Simulation summary

Compound  Symmetry  Case  Functional  Remark  Result
bare Co(0001)  -  C atom (bonded to H and 2 C, and to Co of the surface; one of 3 alike) of intact adsorbed benzotriazole, coverage 1.19 per nm²  PBEsol ΔSCF on r²SCAN+rVV10 geometries  its lab check passed, but had no case like this  E<sub>B</sub>(C 1s) (E<sub>F</sub> = 0, calibrated to one experimental line) 284.73 eV
As vacancy with extra H near the As-terminated In<sub>0.5</sub>Ga<sub>0.5</sub>As(001)/Al<sub>2</sub>O<sub>3</sub> interface  -  1.1 Å deep in In<sub>0.5</sub>Ga<sub>0.5</sub>As, interface 1, top As-terminated In<sub>0.5</sub>Ga<sub>0.5</sub>As(001)/Al<sub>2</sub>O<sub>3</sub> interface  r²SCAN  one site in one model; its depth differs with its charge; not checked against measurements  energy released on binding a free H atom, with the defect in charge state 0 both before and after 2.59 eV
AbbA BccB In<sub>2</sub>SeTe homobilayer of GaSe-type layers, sequence Se-In-In-Te / Te-In-In-Se from the bottom up  -  anion positions in capital letters, lowest atomic plane first  HSE06 on r²SCAN+rVV10 geometries  not checked against measurements  difference in mean electrostatic potential at the atomic sites (upper layer minus lower) -27.5 mV
wurtzite gallium nitride  P6<sub>3</sub>mc, No. 186  complex formed by Be at the Ga position and a Ga vacancy, charge -1, spin 3/2, about C1 symmetry, nucleus: Be with 4 N at 1.76 to 1.82 Å, part of the defect, 1.76 Å from the atom with the most spin  HSE06  -  principal ⁹Be hyperfine coupling smallest in magnitude 0.69 MHz; principal ⁹Be hyperfine coupling of middle magnitude 1.70 MHz; principal ⁹Be hyperfine coupling largest in magnitude 2.02 MHz
a single Sn adatom at a close-packed step of Cu(100)  -  -  transition-state theory on RPBE with r²SCAN+rVV10's prefactor  the same calculation in r2SCAN+rVV10 missed its lab check on barriers  step-edge diffusion hop rate per path along the lower side of the step at 25 °C 1.1e+09 s⁻¹; step-edge diffusion hop rate per path along the lower side of the step at 100 °C 4.9e+09 s⁻¹; step-edge diffusion hop rate per path along the lower side of the step at 250 °C 2.7e+10 s⁻¹; step-edge diffusion hop rate per path along the lower side of the step at 400 °C 7e+10 s⁻¹
gaseous SbCl(NEt2)  -  name: chloro(diethylamido)antimony  ωB97M-V//ωB97X-D3(BJ)  not checked against measurements  EA (adiabatic) 1.55 eV
step from cyclo[CCHCHCHCHCH]* and O* (initial state) to cyclo[CCCHCHCHCH]* and OH* (final state) on the Rh(100) facet  -  -  harmonic transition-state theory on r²SCAN+rVV10//rev-vdW-DF2  the same calculation in rev-vdW-DF2 missed its lab check on barriers  log10 k<sub>fwd</sub> (s⁻¹ per site, unit coverages) at 200 °C 3.1; log10 k<sub>fwd</sub> (s⁻¹ per site, unit coverages) at 300 °C 4.8; log10 k<sub>fwd</sub> (s⁻¹ per site, unit coverages) at 400 °C 6.0; base-10 logarithm of the per-site reverse rate constant in s⁻¹ at 300 °C and unit coverages 4.5
Al8SbAs7  F-43m  Au on Al's site, an ordered alloy, on the 16e site with 3 As + 1 Sb neighbours at a mean 2.49 Å  HSE06  -  closest gold–arsenic distance, charge state +1 2.48 Å; off-center displacement of Au (charge state +1) 0.17 Å; closest gold–arsenic distance, charge state 0 2.48 Å; off-center displacement of Au (charge state 0) 0.20 Å; closest gold–arsenic distance, charge state -1 2.51 Å; off-center displacement of Au (charge state -1) 0.20 Å
boron nitride (BN)  -  B PKA, hexagonal BN structure, bonded to 3 N, 192-atom cell at 0 K, at r2SCAN+rVV10's lattice, kicked about 3° off [-1010], 3° from pointing at a bonded neighbour, on a line that passes 0.1 Å from the N atom 1.4 Å ahead, one trajectory after a recoil of 39.1 eV  r²SCAN molecular dynamics  -  recoil atom kinetic energy after 257.62 fs 0.07 eV
a-InGaO (In:Ga = 1:5)  -  Ga atom (bonded to 5 O; 3.28 Å from the defect) at an O vacancy (charge +2; the missing O was bonded to 1 In and 2 Ga; nearest metals Ga at 1.7 Å, Ga at 2.3 Å, In at 2.5 Å, Ga at 3.0 Å and Ga at 3.2 Å)  LAK on r²SCAN geometries  such values missed their lab check; a learned potential made the glass  ⁷¹Ga QCC (C_Q) 16.0 MHz
AlH(CH<sub>3</sub>)<sub>2</sub>(ads) → AlH(CH<sub>3</sub>)(ads) + CH<sub>3</sub>(ads) on RhAl(110) (Al/Rh termination, Al precoverage 15.8 nm⁻²)  -  simulation cell of 1.01 nm² in the surface plane  r²SCAN+rVV10//rev-vdW-DF2  the same calculation in rev-vdW-DF2 missed its lab check on clean surfaces' barriers; the surface itself rearranges; the clean surface's value is doubtful  change in transition-state energy from the clean surface, with both energies relative to the gas 1.21 eV
zinc-blende aluminum arsenide  -  complex formed by O at the As position and O at the As position, charge +2, C2v symmetry, local vibrational mode: the 6th highest of 10 found about its light atoms, in a phonon gap  r²SCAN  its lab check passed, but had no case like this; further local modes may be missing  wave number within the harmonic approximation 310 cm^-1; harmonic wavenumber ν̃ of the doubly ¹⁸O-labelled defect (both ¹⁶O replaced) 303 cm^-1
the aqueous conversion of [Sn(C3H2O4)(OH)]⁻ (distorted trigonal pyramidal, singlet, ligand bound by 2 carboxyl O) to [Sn(C3H3O4)(OH)2]⁻ (trigonal pyramidal, singlet, ligand bound by 1 carboxyl O, protonated at carboxyl O)  -  balanced by liquid water; ligand, in any protonation state: malonate  ωB97M-V/SMD//B3LYP-D4 with no outer waters  not checked against measurements  standard Gibbs energy change at 25 °C 33.3 kJ mol⁻¹
bare α-Al2O3(0001)  -  reaction AlCl3(PEt3)* + PEt3(g) → AlCl3(PEt3)2* at a top Al atom (originally bonded to 3 O), 1.37 nm² cell  RPBE//r²SCAN+rVV10  not checked against measurements; a state may be metastable; crowded by its periodic images  ΔE<sub>uptake</sub> of the ligand 0.78 eV
Ni(CH3N(CH3)CH2C(CH3)O)(dmap) adsorbed on Al-terminated Ni2Al3(10-11)  -  dmap: 1-dimethylamino-2-propoxide  r²SCAN+rVV10//rev-vdW-DF2  the same calculation in rev-vdW-DF2 missed its lab check; a bond is so stretched that an adsorbate may be little more than its pieces  formation energy E<sub>f</sub> with respect to solid nickel and gaseous CH<sub>4</sub>, H<sub>2</sub>O, NH<sub>3</sub> and H<sub>2</sub> 6.06 eV
aqueous reaction HF + H4F2N2Si2 (SMILES F[Si]1(F)N[SiH2]N1) → SiF3(NHSiH2NH2)  -  solutes in molecular (undissociated) form, 1 M in pure water, implicit solvation only  DLPNO-CCSD(T)/CBS//B3LYP-D4 plus ωB97M-V/SMD solvation  checked against only a few measurements; the continuum hydrates HF too weakly  Gibbs free energy change for the reaction at 25 °C -124.0 kJ mol⁻¹
5-fold site on the GaF<sub>3</sub>(01-12) surface  -  top Ga atom (originally bonded to 5 F) carrying 2 NMe3, lateral cell area of 2.01 nm²  r²SCAN+rVV10  a state may be metastable  Bader partial charge on the gallium atom 2.03 e; sum of the Bader charges of the ligands 0.46 e; outward shift of the Ga atom 2.85 Å; shortest Ga–surface bond length 1.98 Å; number of bonds anchoring the gallium atom to the surface that remain 3
diamond(111), with one H on each top C atom  -  etch step (*C)3CH + Cl(g) → (*C)3C• + HCl(g) (Cl• taking H), 0.88 nm² cell  r²SCAN+rVV10  not checked against measurements; without the halogen atom's spin-orbit coupling  overall reaction energy, separated reactants to separated products -0.21 eV
amorphous SiOCN with 11% H (modelled as Si40O40N18C10H14)  -  reaction Si-O + HBr → Si-Br + H-O of one molecule with one Si-O bond, at one 1.63 Å bond picked for a low transition state, with the attacked Si bonded to 4 O, and the leaving O to 2 Si at an angle of 144° to the bond  r²SCAN+rVV10  this method missed its lab check on reaction energies; the glass is a bond-switching model  Δ<sub>r</sub>E relative to the infinitely separated molecule and glass, negative if exoergic -0.18 eV
amorphous multicomponent oxide with In, Ga and Zn cations in a mole ratio of 3:2:1  -  In atom (bonded to 6 O; 2.56 Å from the defect) at interstitial H (charge -1; as a hydroxyl; nearest metals Ga at 2.5 Å, In at 2.6 Å, Zn at 2.6 Å, Zn at 3.0 Å and In at 3.1 Å)  HSE06 on r²SCAN geometries  such values missed their lab check, which had only other elements; a learned potential made the glass; it may ionize in a larger cell; metals trap two of the electrons, and in HSE06 such forms are almost never as stable as charge +1; includes a lasting rearrangement of the glass  ¹¹⁵In NMR quadrupolar coupling parameter C_Q 126 MHz
amorphous In-Ga oxide (In:Ga = 1:2)  -  Ga atom (bonded to 4 O; 3.99 Å from the defect) at an O vacancy holding one H (charge -1; as H on metal; the missing O was bonded to 1 In and 3 Ga; nearest metals Ga at 1.7 Å, Ga at 1.9 Å, Ga at 2.2 Å, In at 2.5 Å and Ga at 3.4 Å)  LAK on r²SCAN geometries  such values missed their lab check; a learned potential made the glass; it may ionize in a larger cell; metals trap two of the electrons, and in HSE06 such forms are almost never as stable as charge +1  ⁷¹Ga QCC (C_Q) -21.9 MHz
•N=Si2 center near the Si<sub>3</sub>N<sub>4</sub> interface with polar Al<sub>0.25</sub>Ga<sub>0.75</sub>N surfaces  -  2.8 Å into a-Si<sub>3</sub>N<sub>4</sub> from interface 1, where Si<sub>3</sub>N<sub>4</sub> meets the metal-polar (0001) face of Al<sub>0.25</sub>Ga<sub>0.75</sub>N  TASK  one site in one model; the glass itself may hold the carrier; the same calculation in HSE06 missed its lab check  thermodynamic charge transition level ε(0/-1) referenced to the Al<sub>0.25</sub>Ga<sub>0.75</sub>N valence band maximum 0.96 eV
CHOH* dissociation into CH* + OH* on ScSi(010) with a mixed Sc/Si termination (c < a < b)  -  -  RPBE//rev-vdW-DF2  not checked against measurements  ΔE of reaction with adsorbates at infinite separation -2.14 eV
an interstitial O2 molecule in amorphous In-Zn oxide (In:Zn = 2:1)  -  at a site beside a void where it rests at charge 0 as a triplet O2 molecule, with O bonded to Zn at 2.45 Å, and O bonded to In at 2.59 Å, Fermi level at the conduction band minimum, against O2 gas  HSE06 (relaxed in HSE06)  a learned potential made the glass; not checked against measurements, and a related check on crystals missed; without dispersion; one site in one model; includes a lasting rearrangement of the glass  charged-state formation energy (q = -1) 1.09 eV
amorphous SiO<sub>2</sub> with 4.1 OH/nm²  -  band of the C-C stretch of CH bonded to two C and Hf (one mode per cell) at the reacting site before the step O-H* + (O)2Hf(C5H5)(NMe2)* → (O)3Hf(C5H5)* + HNMe2 (earlier: HfCp(NMe2)3 binds at O-H and loses NMe2 as HNMe2, then the grafted group loses NMe2 as HNMe2 to another O-H), lateral cell size 1.5 nm²  GGA-PBEsol  not checked against measurements; one small patch, and a learned potential made the glass; rough, from few k-points  absolute IR intensity A per cell (E ∥ surface, both directions summed) 0.8 km/mol
Ge(100)-(2×1), with one H on each dimer atom, after adsorbing 1.6 O per nm²  -  reaction H2O(g) → O(surface) + H2(g), 1.28 nm² cell  HSE06//r²SCAN+rVV10  r2SCAN+rVV10 missed its lab check on metals; a rebuilt layer, which a real surface needn't reach  mean ΔE<sub>rxn</sub> from zero up to this coverage 0.13 eV
4H-silicon carbide  -  complex formed by Mg at the Si position and P at the Si position, 4H polytype, charge +1, spin 1, on the quasi-cubic site of Si and the quasi-cubic site of Si, about C1 symmetry, nucleus: P with 4 C at 1.75 to 1.83 Å, part of the defect, 3.79 Å from the atom with the most spin  HSE06  the isotropic part lacks core polarization  isotropic component of the phosphorus-31 hyperfine tensor -3.76 MHz; dipolar ³¹P hyperfine coupling T (A∥ = A<sub>iso</sub> + 2T) 0.41 MHz
amorphous multicomponent oxide with In, Ga and Zn cations in a mole ratio of 3:1:2  -  O atom (of a hydroxyl; neighbours Zn at 2.11 Å (which has 4 O), In at 2.17 Å (5 O), In at 2.34 Å (6 O); H at 0.980 Å; 0.98 Å from the defect) at interstitial H (charge +1; as a hydroxyl; nearest metals Zn at 2.4 Å, In at 2.5 Å, Zn at 2.7 Å, In at 2.8 Å and Ga at 2.8 Å), 1 eV broadening, energies calibrated against the measured ZnO peak  r²SCAN with half a core hole  such values missed their lab check; a learned potential made the glass  oxygen K-edge XAS onset (0.25 Mb cross-section threshold) 533.64 eV; normalized first moment of the O K-edge XAS spectrum over 528–548 eV 539.45 eV; photon energy at the only peak of the oxygen K-edge X-ray absorption spectrum 538.9 eV
F/NH-terminated a-Si<sub>3</sub>N<sub>4</sub> (4.3 F/nm², 4.3 NH/nm²)  -  etch step (*N)2SiF2 + H(g) → (*N)SiF2• + *NH (H• breaking the Si-N back bond, from the N side; once the site has reacted with 1 HF), Si–F = 1.58/1.58 Å and Si–N = 1.72/1.74 Å for one Si of the site before scission of its 1.74 Å bond, 1.16 nm² supercell  r²SCAN+rVV10  one patch of a glass that a learned potential made; one site of one small amorphous model; the surface is metastable, as it has a lower form  ZPE correction to the activation energy from the adsorbed state 0.05 eV; zero-point energy difference, transition state minus isolated reactants 0.08 eV; zero-point vibrational energy (ZPVE) correction to the pre-reaction adsorption energy 0.03 eV
ordered Hf<sub>0.5</sub>Zr<sub>0.5</sub>O<sub>2</sub>  P2<sub>1</sub>, No. 4  Ba at the Zr position, atomically ordered alloy  r²SCAN  this charge state isn't settled  closest barium–oxygen distance, charge state +1 2.45 Å; off-center displacement of Ba (charge state +1) 0.43 Å
gas-phase reaction CH2CCHNH2 → CHCCHNH + H2  -  -  optB88-vdW//PBE0-D3(BJ)  the same calculation in ωB97M-V missed its lab check on main-group barriers  activation enthalpy at 298 K (one step) 261.5 kJ mol⁻¹
amorphous Ga2O3  -  O atom (bonded to 3 Ga; 2.53 Å from the defect) at interstitial H (charge -1; as H on metal; nearest metals Ga at 1.6 Å, Ga at 1.8 Å, Ga at 2.8 Å, Ga at 2.8 Å and Ga at 3.0 Å)  r²SCAN  not checked against measurements; a learned potential made the glass; usually not the lowest form at this charge; includes a lasting rearrangement of the glass; without the cell's charged background, about 0.2 eV higher per unit of positive charge; with the core hole its sign may differ  ΔE<sub>B</sub>(O 1s, initial state) with respect to the pristine-film O average 0.33 eV; change in the atom's initial-state O 1s binding energy on introducing the defect 0.04 eV